a free-standing (011) film of 8 cation layers cut from polar orthorhombic (Pca21) Hf0.5Zr0.5O2, polar axis c, Hf and Zr in alternate planes, with 3 NH3 taken up on each face per 37 Å² cell
functional: LDA on r²SCAN+rVV10 geometries
remark: not checked against measurements; includes the effect of the field from its faces' net charge; the bare film is only metastable; it may have no barrier to the lower form; only metastable
[E(slab + n NH₃) − E(bare slab) − n E(NH₃)]/n: -1.329 eV

a free-standing (100) film of 6 cation layers cut from antipolar orthorhombic (Pbca) ZrO2, indexed on a 10.1 × 5.3 × 5.1 Å cell, with 2 × (O replaced by 2 F) on each face per 27 Å² cell
functional: HSE06 on r²SCAN+rVV10 geometries
remark: not checked against measurements; the bare film is only metastable
E_sub per substitution of 2 F for one O on the pristine slab, using HF and producing H₂O (negative when energetically favoured): -2.328 eV
ionization energy shift with respect to the bare film (referenced to the bulk band edge, average of both faces): 0.33 eV

free-standing (101) slab of tetragonal (P42/nmc) HfO₂ with 5 cation layers, indexed on a 3.6 × 3.6 × 5.2 Å cell, with 2 H2O taken up on each face per 45 Å² cell
functional: r²SCAN on r²SCAN+rVV10 geometries
remark: the same calculation in r2SCAN+rVV10 missed its lab check; the bare film is only metastable; it may have no barrier to the lower form; only metastable
[E(slab + n H₂O) − E(bare slab) − n E(H₂O)]/n: -1.484 eV